Simulation summary

Calculations on InB₄P₅ (R3m) with PET-OMat-S (machine-learned potential) (remark: doubtful: it includes the strain energy of another functional's geometry) yield a formation energy of -0.2 eV/atom. With revPBE, we obtain for Li3SbTe4 (Pm-3m) (remark: doubtful: it includes the strain energy of another functional's geometry) a formation energy of -0.3 eV/atom.